In2GaAs2Sb (space group I-4m2) / HSEsol / theoretical lowest direct bandgap 0.173 eV
Cs$_5$AgBr$_4$ (space group I4/mmm) / DFT (PBEsol) / theoretical lowest direct bandgap 1.536 eV
MgCdSeTe (space group Cc), (010) surface, 4.4 Å film / hybrid DFT (HSE06) / theoretical lowest direct bandgap 3.331 eV
CsBi$_2$F$_7$(100) (space group Cmmm), film 7.3 angstroms in thickness / hybrid DFT (HSE06) / theoretical lowest direct bandgap 5.064 eV
Ge$_4$SSe$_2$Te (space group Pm), free-standing 2D crystal, 2-layer slab / hybrid DFT (HSE06) / theoretical lowest direct bandgap 1.615 eV
LuCoO$_3$ perovskite(100) (space group Pnma), film 10.8 angstroms in thickness / DFT (r2SCAN) / theoretical lowest direct bandgap 0.753 eV
In2AlPAs2 (space group I-4m2), (100) surface, 6.2 Å film / hybrid DFT (HSE06) / theoretical lowest direct bandgap 1.457 eV
LaAgOSe(100) (space group P4/nmm), film 6.1 angstroms in thickness / HISS / theoretical lowest direct bandgap 1.673 eV
KRhTe2 (space group R3m) / DFT (LDA) / theoretical lowest direct bandgap 0.647 eV
SrScAgSSe2 (space group Cmcm), (110) surface, 11.5 Å film / HISS / theoretical lowest direct bandgap 2.791 eV
TiGeN$_2$O(010) (space group Cc), film 9.0 angstroms in thickness / DFT (r2SCAN) / theoretical lowest direct bandgap 2.246 eV
MgCd$_2$Zn$_2$S$_5$ (space group Cm) / DFT (PBEsol) / theoretical lowest direct bandgap 1.700 eV
PdSeO$_3$ (space group C2/m), free-standing 2D crystal, 2-layer slab / hybrid DFT (HSE06) / theoretical lowest direct bandgap 2.153 eV / hole conductivity effective mass (directional harmonic mean) 1.556 m_0
BaThSb$_2$ (space group R$\bar{3}$m) / HISS / theoretical lowest direct bandgap 1.010 eV
SrSnS$_3$(11$\bar{2}$0) (space group R$\bar{3}$), film 10.2 angstroms in thickness / HSEsol / theoretical lowest direct bandgap 1.931 eV
TiP$_2$O$_6$F$_2$ (space group P$\bar{3}$), free-standing 2D crystal, number of layers: 1 / DFT (r2SCAN) / theoretical lowest direct bandgap 3.697 eV